Task: estimate the r2SCAN result for Bi4Se5 (space group P21/m).
Answer: crystal density 7.37 g/cm3, energy above the convex hull of competing phases 13 meV atom⁻¹ and E_coh per atom 2.80 eV/atom

Task: estimate the r²SCAN+rVV10 result for CuCoIn2Se5 (space group P21/c).
Answer: crystal density 5.98 g/cm3, energy above the convex hull of competing phases 118 meV atom⁻¹, E_coh per atom 3.51 eV/atom and N(E_F) 0.36 per eV per atom

As measured, SiC (P63mc) has a density of 3.2 g/cm³ (α (6H)) and a cohesive energy of 1238.6 kJ/mol (6H, 298 K, enthalpy of atomisation from thermochemical data).
Task: estimate the r2SCAN result for 6H-SiC.
Answer: crystal density 3.22 g/cm3, energy above the convex hull of competing phases -300 meV atom⁻¹ and E_coh per atom 6.44 eV/atom

Q: What does r2SCAN give for PrGaAl (space group P-6m2)?
A: The crystal density is 5.57 g/cm3, the energy above the convex hull of competing phases is -8 meV atom⁻¹ and the N(E_F) is 0.44 per eV per atom.

Q: What does r2SCAN give for WCu (space group P4/nmm)?
A: The crystal density is 14.95 g/cm3, the energy above the convex hull of competing phases is 282 meV atom⁻¹, the E_coh per atom is 5.65 eV/atom and the N(E_F) is 0.50 per eV per atom.

Q: What does r2SCAN give for Fe7Al8 (space group P4/mmm)?
A: The crystal density is 5.11 g/cm3, the energy above the convex hull of competing phases is 60 meV atom⁻¹, the E_coh per atom is 4.28 eV/atom and the N(E_F) is 0.57 per eV per atom.

Q: What does r²SCAN+rVV10 give for Ru2Pd3Sb5 (space group P21/m)?
A: The crystal density is 9.78 g/cm3, the energy above the convex hull of competing phases is 33 meV atom⁻¹, the E_coh per atom is 4.40 eV/atom and the N(E_F) is 0.38 per eV per atom.

Q: What does r²SCAN+U give for Ni3ZrO5 (space group Pc)?
A: The crystal density is 6.12 g/cm3 and the energy above the convex hull of competing phases is 42 meV atom⁻¹.